Computed values

crystal	system	functional	remark	result
bare monoclinic HfO2(-111)	C atom (bonded to 3 H and C; 2.2 Å above the adsorbate-free surface's top heavy atom; one of 2 alike) of intact adsorbed GaEt3, coverage 0.76 per nm²	PBEsol ΔSCF on r2SCAN+rVV10 geometries	not checked against measurements	ΔBE(C 1s) vs. C bonded to 3 H and C in GaEt3(g) -1.07 eV
dried a-SiO2 with strained, exposed Si atoms and 1.4 free OH groups per nm²	C atom (in C3H5O2; bonded to 3 H and C) of reacted EtCOOH (split into C3H5O2 (on Si) and H (on O)), areal coverage of 0.69 per square nanometer	PBEsol ΔSCF on r2SCAN+rVV10 geometries	not checked against measurements; one small patch, and a learned potential made the glass; the surface is metastable, as it has a lower form; other products may be lower	core-level C 1s binding-energy shift (relative to C bonded to 3 H and C in gaseous EtCOOH) 0.20 eV
clean α-Al2O3(0001)	C atom (bonded to N and 3 C; C-N 1.46 Å, C-C 1.54 to 1.55 Å) of intact adsorbed W(NtBu)2(NMe2)2, areal coverage of 0.73 per square nanometer	r2SCAN ΔSCF on r2SCAN+rVV10 geometries	not checked against measurements	core-level C 1s binding-energy shift (relative to C bonded to N and 3 C in gaseous W(NtBu)2(NMe2)2) 1.28 eV; initial-state part of the C 1s shift (relative to C bonded to N and 3 C in gaseous W(NtBu)2(NMe2)2) 2.05 eV; final-state (screening) part of the C 1s shift (relative to C bonded to N and 3 C in gaseous W(NtBu)2(NMe2)2) -0.77 eV
clean Ir(111)	C atom (bonded to 3 H and C; one of 2 alike) of intact adsorbed iPrOH, areal coverage of 0.98 per square nanometer	PBEsol ΔSCF on r2SCAN+rVV10 geometries	not checked against measurements	core-level C 1s binding-energy shift (relative to C bonded to 3 H and C in gaseous iPrOH, after adding the adsorbate-free surface's work function) -0.67 eV
O-covered Mo(110) (0.50 ML, threefold sites, 2×1)	C atom (bonded to N and 2 C; one of 2 alike) of intact adsorbed benzotriazole, areal coverage of 0.89 per square nanometer	RPBE ΔSCF on r2SCAN+rVV10 geometries	not checked against measurements	core-level C 1s binding-energy shift (relative to C bonded to N and 2 C in gaseous benzotriazole, 1.38, 1.40 and 1.41 Å from its heavy neighbours, after adding the adsorbate-free surface's work function) -0.55 eV
bare, unpassivated (001) surface of the C54 polymorph of TiSi2	C atom (bonded to 3 H and In; one of 2 alike) of intact adsorbed InMe3, areal coverage of 0.64 per square nanometer	PBEsol ΔSCF on r2SCAN+rVV10 geometries	not checked against measurements; the thin slab distorts; the surface is metastable, as it has a lower form; at best metastable, as a reacted form is lower	chemical shift ΔEb of the C 1s core level, vacuum-referenced by adding the adsorbate-free surface's work function, relative to C bound to 3 H and In in an isolated In(CH3)3 molecule -2.08 eV
bare Ru(0001)	C atom (bonded to H, 2 C and Mg; one of 2 alike) of intact adsorbed MgCp2, coverage 0.99 per nm²	RPBE ΔSCF on r2SCAN+rVV10 geometries	not checked against measurements; partly dissociated, with a bond stretched by over 18%	core-level C 1s binding-energy shift (relative to C bonded to H, 2 C and Mg in gaseous MgCp2, after adding the adsorbate-free surface's work function) -0.64 eV
bare NiSi(010), in the setting Pnma, whose b is the shortest axis	C atom (in C8H13Pt; bonded to 3 C and Pt) of reacted Pt(MeCp)Me3 (split into C8H13Pt (on Si) and CH3 (on Si)), coverage 0.89 per nm²	RPBE ΔSCF on r2SCAN+rVV10 geometries	not checked against measurements; the thin slab distorts; the surface is metastable, as it has a lower form; other products may be lower; a charge-transfer final state, so the main line may lie higher	core-level C 1s binding-energy shift (relative to C bonded to 3 C and Pt in gaseous Pt(MeCp)Me3, after adding the adsorbate-free surface's work function) -0.84 eV
clean Cu(111)	C atom (bonded to 3 H and C; one of 4 alike) of intact adsorbed SiH3(NiPr2), areal coverage of 1.14 per square nanometer	RPBE ΔSCF on r2SCAN+rVV10 geometries	not checked against measurements; at best metastable, as a reacted form is lower; the hole is probably overscreened in this small cell	C 1s XPS chemical shift vs. C bonded to 3 H and C in SiH3(NiPr2) vapor with the adsorbate-free substrate's work function added -1.07 eV
Si(100)-(2×1):H with H–Si–Si–H dimers	C atom (in C2H6Ga; bonded to 3 H and Ga; one of 2 alike) of reacted GaMe3 (split into C2H6Ga (on Si) and CH3 (on Si)), areal coverage of 0.85 per square nanometer	r2SCAN ΔSCF on r2SCAN+rVV10 geometries	not checked against measurements; other products may be lower	C 1s CLS (ref.: C bonded to 3 H and Ga in GaMe3 gas) -1.00 eV; initial-state part of the C 1s shift (relative to C bonded to 3 H and Ga in gaseous GaMe3) 0.58 eV; final-state (screening) part of the C 1s shift (relative to C bonded to 3 H and Ga in gaseous GaMe3) -1.58 eV
β-Si3N4(0001) with 6.0 NH2 and 6.0 NH per nm²	C atom (in C2H4O; bonded to 3 H and C) of reacted MeCHO (turned into C2H6NO (with NH2 from the slab, on Si)), coverage 0.67 per nm²	r2SCAN ΔSCF on r2SCAN+rVV10 geometries	not checked against measurements; other products may be lower	core-level C 1s binding-energy shift (relative to C bonded to 3 H and C in gaseous MeCHO) -2.39 eV; initial-state part of the C 1s shift (relative to C bonded to 3 H and C in gaseous MeCHO) -1.10 eV; final-state (screening) part of the C 1s shift (relative to C bonded to 3 H and C in gaseous MeCHO) -1.29 eV
pristine monoclinic ZrO2(-111)	C atom (in C5H7O2; bonded to H and 2 C) of reacted acetylacetone (enol) (split into C5H7O2 (on Zr) and H (on O)), areal coverage of 0.75 per square nanometer	HSE06 ΔSCF on r2SCAN+rVV10 geometries	not checked against measurements; other products may be lower	C 1s BE shift (ref. C bound to H and 2 C in Hacac vapor) -0.77 eV